Computed values

Formula, Case, Theory, Remark, Result
non-crystalline TiO2 with 4.1 surface OH groups per square nanometer, "H2O adsorbed on a full inhibitor layer of butanethiol (bound by BuSH + OH* → C4H9S* + H2O; 2.7 per nm²), A = 1.46 nm², P = 10 Pa", transition-state theory on HSE06-D3(BJ)//r²SCAN+rVV10, r2SCAN+rVV10 missed its lab check on layers' densities and losses; one patch of a glass that a learned potential made, "log10 of the equilibrium fractional coverage of the molecular (non-dissociated) precursor state at 250 °C, ignoring its reactions -5.2"
"Cu (111), bare", "bis(cyclopentadienyl)ruthenium adsorbed on a full inhibitor layer of aniline (bound by aniline → C6H6N* + ½ H2; 5.4 per nm²), A = 1.48 nm², P = 10 Pa", transition-state theory on r²SCAN+rVV10, not checked against measurements; with estimated vibrations, "log10 of the equilibrium fractional coverage of the molecular (non-dissociated) precursor state at 250 °C, ignoring its reactions -8.8"
amorphous SiO2 with 4.1 OH per nm², "tricarbonyl(2,3-dimethylbutadiene)ruthenium adsorbed on a full inhibitor layer of trimethoxy(propyl)silane (bound by Si(nPr)(OMe)3 + H* → SiC5H13O2* + CH4O; 2.8 per nm²), less one molecule per cell,, 1.45 nm² cell, gas at 10 Pa", transition-state theory on optB88-vdW//r²SCAN+rVV10, not checked against measurements; one patch of a glass that a learned potential made; the slab has a lower form; with estimated vibrations, "log10 of the equilibrium fractional coverage of the molecular (non-dissociated) precursor state at 250 °C, ignoring its reactions -4.0"
"Ru (0001), bare", "CF3C2H4SH adsorbed, A = 1.01 nm², P = 10 Pa", transition-state theory on optB88-vdW//r²SCAN+rVV10, not checked against measurements, "log10 of the equilibrium fractional coverage of the molecular (non-dissociated) precursor state at 250 °C, ignoring its reactions -0.1"
"W (110), bare", "tris(tert-butoxy)(hydroxy)silane adsorbed, A = 1.13 nm², P = 10 Pa", transition-state theory on optB88-vdW//r²SCAN+rVV10, not checked against measurements; crowded by its periodic images; the adsorbed molecule has a nearly broken bond, "log10 of the equilibrium fractional coverage of the molecular (non-dissociated) precursor state at 250 °C, ignoring its reactions -1.0"
hydroxylated m-ZrO2(-111) with 4.5 bridging OH/nm², "(cyclopentadienyl)tris(dimethylamido)hafnium adsorbed, A = 1.33 nm², P = 10 Pa", transition-state theory on optB88-vdW//r²SCAN+rVV10, "not checked against measurements; a lower, reacted state exists; includes a rearrangement of the surface", "log10 of the equilibrium fractional coverage of the molecular (non-dissociated) precursor state at 250 °C, ignoring its reactions -8.0"
clean (100) surface of TiN, "MoO2Br2 adsorbed on a full inhibitor layer of acetic acid (bound by AcOH → C2H3O2* + ½ H2; 5.6 per nm²), A = 1.78 nm², P = 10 Pa", transition-state theory on optB88-vdW//r²SCAN+rVV10, "not checked against measurements; the adsorbed precursor is ionized, so this holds only at about one per cell; with estimated vibrations", "log10 of the equilibrium fractional coverage of the molecular (non-dissociated) precursor state at 400 °C, ignoring its reactions -7.7"
bare C54-phase TiSi2(001), "Mo(C6H6)2 adsorbed, A = 1.57 nm², P = 10 Pa", transition-state theory on optB88-vdW//r²SCAN+rVV10, "not checked against measurements; a lower, reacted state exists; a structure isn't fully relaxed; the slab has a lower form", "log10 of the equilibrium fractional coverage of the molecular (non-dissociated) precursor state at 250 °C, ignoring its reactions -3.6"
amorphous Si3N4 surface with 4.3 NH2 nm⁻² and 4.3 NH nm⁻², "tricarbonyl(trimethylenemethane)ruthenium adsorbed on a full inhibitor layer of butanoic acid (bound by nPrCOOH + NH2* → C4H7O2* + NH3; 4.3 per nm²), A = 1.16 nm², P = 10 Pa", transition-state theory on HSE06-D3(BJ)//r²SCAN+rVV10, not checked against measurements; one patch of a glass that a learned potential made; the slab has a lower form; with estimated vibrations, "log10 of the equilibrium fractional coverage of the molecular (non-dissociated) precursor state at 250 °C, ignoring its reactions -8.4"
non-crystalline HfO2 with 6.7 surface OH groups per square nanometer, "HfCl4 adsorbed on a full inhibitor layer of pyrrole (bound by pyrrole + OH* → C4H4N* + H2O; 3.3 per nm²), less one molecule per cell,, A = 1.19 nm², P = 10 Pa", transition-state theory on optB88-vdW//r²SCAN+rVV10, not checked against measurements; one patch of a glass that a learned potential made; with estimated vibrations, "log10 of the equilibrium fractional coverage of the molecular (non-dissociated) precursor state at 250 °C, ignoring its reactions 0.0"
fluorine-functionalized amorphous Al2O3 at a coverage of 7.2 F/nm², "MoF6 adsorbed, A = 1.11 nm², P = 10 Pa", transition-state theory on ωB97M-V//r²SCAN+rVV10, "not checked against measurements; a lower, reacted state exists; includes a rearrangement of the surface; one patch of a glass that a learned potential made; the slab has a lower form", "log10 of the equilibrium fractional coverage of the molecular (non-dissociated) precursor state at 250 °C, ignoring its reactions 0.0"
bare Mo(110), "bis(tert-butylimido)bis(dimethylamido)molybdenum adsorbed on a full inhibitor layer of butylphosphonic acid (bound by BuPO3H2 → PC4H10O3* + ½ H2; 5.9 per nm²), 1.54 nm² cell, gas at 10 Pa", transition-state theory on optB88-vdW//r²SCAN+rVV10, not checked against measurements; with estimated vibrations, "log10 of the equilibrium fractional coverage of the molecular (non-dissociated) precursor state at 250 °C, ignoring its reactions -8.7"